Calculated properties

Q: What does PET-OMat-S (machine-learned potential) give for the point defect Va<sub>Fe</sub> (q = 0) (site 3 of 3) in Fe<sub>3</sub>PtNi<sub>4</sub> (space group Pmmm) (vs. pure elements, 32 atoms/cell)?
A: The ΔE<sub>f</sub> is 1.64 eV.

Q: What does SevenNet-l3i5 (machine-learned potential) give for the point defect Va<sub>Pd</sub> (q = 0) in Hf<sub>2</sub>PdNi<sub>9</sub> (space group P4/mmm) (vs. pure elements, 48 atoms/cell)?
A: The ΔE<sub>f</sub> is 1.42 eV.

Task: estimate the DFT-PBEsol result for the point defect Fe<sub>Ga</sub> (q = 0) in FeCoNiGa (space group I-4m2) (vs. pure elements, 32 atoms/cell).
Answer: ΔE<sub>f</sub> 0.95 eV

Q: What does r2SCAN+D3(BJ) give for the point defect S<sub>Se</sub> (q = 0) (site 2 of 5) in ordered W<sub>0.6</sub>Mo<sub>0.4</sub>SSe (space group Cm) (vs. pure elements, 30 atoms/cell)?
A: The ΔE<sub>f</sub> is -0.45 eV.

Task: estimate the hybrid DFT (HSE06) result for the point defect Ti<sub>Mo</sub> (q = 0) (4-fold site) in Ti<sub>5</sub>Mo<sub>5</sub>Ge<sub>3</sub>Si<sub>3</sub> (space group Cm) (vs. pure elements, 32 atoms/cell) (remark: doubtful: it includes the strain energy of another functional's geometry).
Answer: ΔE<sub>f</sub> -1.08 eV

Task: estimate the hybrid DFT (HSE06) result for the point defect Va<sub>Si</sub> (q = 0) in CoPdSi (space group P4/nmm) (vs. pure elements, 24 atoms/cell) (remark: doubtful: it includes the strain energy of another functional's geometry).
Answer: ΔE<sub>f</sub> -0.82 eV

Task: estimate the DFT-PBEsol result for the point defect Va<sub>S</sub> (q = 0) (site 1 of 2) in ordered CdS<sub>0.4</sub>Se<sub>0.2</sub>Te<sub>0.4</sub> (space group Cm) (vs. pure elements, 30 atoms/cell).
Answer: ΔE<sub>f</sub> 2.73 eV

Task: estimate the MS0 result for the point defect B<sub>i</sub> (q = 0) in Zr<sub>5</sub>NbC<sub>6</sub> (space group C2/m) (vs. pure elements, 36 atoms/cell) (remark: doubtful: it includes the strain energy of another functional's geometry).
Answer: ΔE<sub>f</sub> 2.34 eV

Q: What does r2SCAN+D3(BJ) give for the point defect Cd<sub>I</sub> (q = 0) (3-fold site) in CdSb<sub>6</sub>S<sub>8</sub>I<sub>4</sub> (space group P-1) (vs. pure elements, 38 atoms/cell) (remark: doubtful: it includes the strain energy of another functional's geometry)?
A: The ΔE<sub>f</sub> is 2.51 eV.

Task: estimate the DFT-PBEsol result for the point defect Va<sub>Co</sub> (q = 0) in Co<sub>2</sub>Ga<sub>2</sub>Sn (space group P-3m1) (vs. pure elements, 30 atoms/cell).
Answer: ΔE<sub>f</sub> 0.25 eV

Q: What does DFT (r2SCAN) give for the point defect Va<sub>O</sub> (q = 0) (7-fold site) in K<sub>2</sub>PdO<sub>2</sub> (space group Cmc2<sub>1</sub>) (vs. pure elements, 30 atoms/cell)?
A: The ΔE<sub>f</sub> is 3.42 eV.

Q: What does DFT-PBEsol give for the point defect Ga<sub>i</sub> (q = 0) in In<sub>6</sub>GaN<sub>7</sub> (space group Imm2) (vs. pure elements, 28 atoms/cell)?
A: The ΔE<sub>f</sub> is 3.89 eV.

Task: estimate the r2SCAN+rVV10 result for a neutral Sr vacancy (site 2 of 3) in Sr3Mn2FeO9 (space group P3m1) (45-atom cell, from the pure elements) (remark: doubtful: it includes the strain energy of another functional's geometry).
Answer: ΔE<sub>f</sub> 9.50 eV

Q: What does r2SCAN+rVV10 give for the point defect Si<sub>Fe</sub> (q = 0) in FeCo<sub>3</sub>Si<sub>4</sub> (space group R3) (vs. pure elements, 32 atoms/cell) (remark: doubtful: it includes the strain energy of another functional's geometry)?
A: The ΔE<sub>f</sub> is 2.40 eV.

Task: estimate the vdW-DF2 result for a neutral Pd vacancy (site 4 of 4) in Hf2Pd9Bi (space group P4/mmm) (24-atom cell, from the pure elements) (remark: doubtful: it includes the strain energy of another functional's geometry).
Answer: ΔE<sub>f</sub> 0.38 eV

Task: estimate the r2SCAN+SOC result for the point defect Va<sub>Nb</sub> (q = 0) (next to 6 Mo and 2 Rh) in Nb<sub>6</sub>Mo<sub>5</sub>Rh (space group C2/m) (vs. pure elements, 24 atoms/cell) (remark: doubtful: it includes the strain energy of another functional's geometry).
Answer: ΔE<sub>f</sub> 4.32 eV

Task: estimate the r2SCAN+SOC result for a neutral Al vacancy (site 2 of 3) in Ba2Ag3ZnAl4 (space group P-4m2) (40-atom cell, from the pure elements).
Answer: ΔE<sub>f</sub> 0.78 eV

Task: estimate the r2SCAN-L result for the point defect Ag<sub>Pd</sub> (q = 0) (site 1 of 3) in Pd<sub>3</sub>AgSe<sub>6</sub> (space group R3) (vs. pure elements, 40 atoms/cell) (remark: doubtful: it includes the strain energy of another functional's geometry).
Answer: ΔE<sub>f</sub> 1.06 eV

Q: What does DFT (LDA) give for the point defect Va<sub>Y</sub> (q = 0) in Mg<sub>3</sub>Y<sub>3</sub>CuGe<sub>2</sub> (space group P-62m) (vs. pure elements, 27 atoms/cell) (remark: doubtful: it includes the strain energy of another functional's geometry)?
A: The ΔE<sub>f</sub> is 3.19 eV.

Q: What does DFT (r2SCAN) give for the point defect Va<sub>Ba</sub> (q = 0) in Ba<sub>2</sub>ScP<sub>2</sub> (space group C2/c) (vs. pure elements, 30 atoms/cell)?
A: The ΔE<sub>f</sub> is 1.12 eV.

Task: estimate the DFT (LDA) result for the point defect Va<sub>Mo</sub> (q = 0) (site 3 of 3) in ordered W<sub>0.25</sub>Mo<sub>0.75</sub>S<sub>0.75</sub>Te<sub>1.25</sub> (space group Pm) (vs. pure elements, 24 atoms/cell) (remark: doubtful: it includes the strain energy of another functional's geometry).
Answer: ΔE<sub>f</sub> 4.04 eV

Q: What does DFT (r2SCAN) give for the point defect Va<sub>Zr</sub> (q = 0) in Zr<sub>4</sub>ZnGa (space group P4/mcc) (vs. pure elements, 24 atoms/cell)?
A: The ΔE<sub>f</sub> is 3.33 eV.

Task: estimate the DFT-PBEsol result for a neutral Sc-on-Mo antisite in ScMoB2 (space group Amm2) (28-atom cell, from the pure elements).
Answer: ΔE<sub>f</sub> 0.68 eV

Task: estimate the hybrid DFT (HSE06) result for a neutral Sb vacancy (next to 6 Ba and 1 Y) in Ba3YSb3 (space group C2/c) (28-atom cell, from the pure elements) (remark: doubtful: it includes the strain energy of another functional's geometry).
Answer: ΔE<sub>f</sub> 3.48 eV

Task: estimate the DFT (r2SCAN) result for the point defect W<sub>Mn</sub> (q = 0) in VWMoMn (space group F-43m) (vs. pure elements, 32 atoms/cell) (remark: doubtful: the cells may be in different spin or electronic states, so their differences needn't come from the stated change).
Answer: ΔE<sub>f</sub> -0.72 eV

Task: estimate the SevenNet-0 (machine-learned potential) result for the point defect N<sub>i</sub> (q = 0) in BaAgGa<sub>6</sub> (space group P4/mmm) (vs. pure elements, 32 atoms/cell).
Answer: ΔE<sub>f</sub> 0.34 eV

Q: What does r2SCAN+rVV10 give for a neutral Ni vacancy (site 2 of 2) in HfTaNi6 (space group P-6m2) (24-atom cell, from the pure elements)?
A: The ΔE<sub>f</sub> is 1.92 eV.

Q: What does DFT (LDA) give for the point defect Va<sub>Cu</sub> (q = 0) (12-fold site) in MgCu<sub>5</sub> (space group P6/mmm) (copper-rich, 36 atoms/cell) (remark: doubtful: it includes the strain energy of another functional's geometry)?
A: The ΔE<sub>f</sub> is 1.48 eV.

Task: estimate the SG4 result for a neutral Zr interstitial in Hf3ZrN2 (space group P-3m1) (36-atom cell, from the pure elements) (remark: doubtful: it includes the strain energy of another functional's geometry).
Answer: ΔE<sub>f</sub> 5.71 eV

Q: What does MACE-MPA-0 (machine-learned potential) give for the point defect C<sub>i</sub> (q = 0) in ordered Si<sub>1.5</sub>Ge<sub>0.5</sub>C (space group Pmn2<sub>1</sub>) (vs. pure elements, 24 atoms/cell)?
A: The ΔE<sub>f</sub> is 0.81 eV.

Task: estimate the DFT (LDA) result for the point defect Va<sub>V</sub> (q = 0) in TiAlV<sub>2</sub>C<sub>4</sub> (space group P-1) (vs. pure elements, 32 atoms/cell) (remark: doubtful: it includes the strain energy of another functional's geometry).
Answer: ΔE<sub>f</sub> 7.36 eV

Q: What does DFT-PBEsol give for a neutral Pt-on-Mg antisite in MgYPt6 (space group P4/mmm) (32-atom cell, from the pure elements)?
A: The ΔE<sub>f</sub> is 2.67 eV.